Computed values

Gd4PtSi3 (Pm) was studied in r2SCAN meta-GGA, where its minimum Si–Si interatomic distance equals 2.47 Å, its NN Pt–Si separation equals 2.57 Å, its NN Gd–Pt separation equals 2.92 Å and its NN Gd–Si separation equals 2.97 Å.
Within r2SCAN meta-GGA, Sc3NbCo4 (I4/mmm, #139) is found to have a NN Nb–Co separation of 2.66 Å and a NN Sc–Co separation of 2.66 Å.
Within r2SCAN meta-GGA, Y3Sc2 (R-3m, #166) is found to have a NN Y–Sc separation of 3.45 Å.
Within r2SCAN meta-GGA, MnFe2Co (I4/mmm, #139) is found to have a minimum Fe–Fe interatomic distance of 2.54 Å and a NN Mn–Co separation of 2.54 Å.